Q: What does r2SCAN give for OsTlOCl4 (space group C2/m) (+3% (100) biaxial strain, out-of-plane dimension fixed)?
A: The density of states within about 0.2 eV of the Fermi level is 0.528 states/eV per atom.

Task: estimate the DD-r²SCANH result for ZrTaO4F (space group P2221).
Answer: calculated band gap 5.87 eV